Calculations on Ta4NbCN4 [P3m1] with rSCAN yield a calculated electronic band gap of 0.0 eV.